compound  space group  theory  result
rhombohedral Al4C3  -  DFT-r2SCAN  thermal pressure at 300 K (a) 2.8 MPa/K; thermal pressure at 300 K (b) 2.8 MPa/K; thermal pressure at 300 K (c) 3.1 MPa/K
tetragonal Al2Te5  I4/m  r²SCAN+rVV10  rms displacement at 298 K (Al, c) 0.097 Å; rms displacement at 298 K (Al, perpendicular to c) 0.121 Å; rms displacement at 298 K (Te, c) 0.107 Å; rms displacement at 298 K (Te, perpendicular to c) 0.115 Å